Simulation summary

According to rVV10, a sheet of SnSb2Te4 (space group R-3m) (2 layers) has a valence band maximum below the vacuum level of 4.79 eV.
At the HSE06@PBE level, a Ge₃Si(112̄0) slab (space group No. 160) (H-terminated 5.9 Å slab) shows a valence band maximum below the vacuum level of 4.98 eV.
At the GGA-PBE level, a neutral vacancy on the tungsten sublattice (V_W) in a sheet of WS₂ (tungsten sulfide) (36-site supercell) shows a valence band maximum below the vacuum level of 5.62 eV.
At the HSE06@PBE level, the (100) surface of GaNbO4 (space group C2/m) (11.9 Å film) shows a valence band maximum below the vacuum level of 8.93 eV.